DFT results

formula, space group, case, lab value, theory, remark, result
Ru7Co, P-6m2, -, -, PBEsol, -, bulk modulus 328 GPa
NaPd3Si2, Imm2, "neutral Si vacancy (site 2 of 2), 36-atom cell, from the pure elements", -, HSE06, doubtful: it includes the strain energy of another functional's geometry, defect formation energy 2.30 eV
Ba4InO, I41/a, "(001) surface, 4.5 Å film", -, vdW-DF, -, density of states within about 0.2 eV of the Fermi level 1.124 states/eV per atom
orthorhombic Pd7CaTa8, Amm2, distant dopant pair, -, PET-OMat-S (machine-learned potential), -, interaction energy of the pair (negative for attraction) -0.253 eV
Ga3AlN4, I-42m, "neutral Ga vacancy (site 2 of 2), 32-atom cell", -, r2SCAN, -, net spin moment of the cell 0.999 μB; largest spin moment on one atom 0.186 μB
tetragonal Mo2Nb3, I4/mmm, "Ti at the Mo position, 1-in-10 replacement", -, HSE06, -, density of states within about 0.4 eV of the Fermi level 0.743 states/eV per atom
Ti2Rh, Cmcm, "(001) surface, 6.5 Å film", "bulk Ti2Rh (phase not stated): band gap = 0 eV (a metal, no gap)", HSE06, -, calculated band gap 0.00 eV
HfTi3C2N2, R3m, -, -, MACE-MPA-0 (machine-learned potential), -, bulk modulus 275 GPa
trirutile-type Ta2NiO6(001), -, 4.5-Å-thick slab, -, HSEsol, doubtful: it includes the strain energy of another functional's geometry, surface energy 3.16 J/m²
Nb4AuSiC2, P-6m2, "(11-20) surface, 7.9 Å film", -, PBEsol, -, surface energy 2.61 J/m²
monoclinic Zn2Cu4Y3, C2/m, -, -, PBEsol, -, density of states within about 0.2 eV of the Fermi level 0.655 states/eV per atom; shear modulus (Hill average) 23.42 GPa; Young's modulus (Hill average) 64.33 GPa; Poisson's ratio (Hill average) 0.373; longitudinal speed of sound in a polycrystal 4.159 km/s; transverse speed of sound in a polycrystal 1.871 km/s
wolframite-type TaGaO4, -, "Ag at the Ta position, 1-in-8 replacement", -, r2SCAN, -, substitution energy 13.20 eV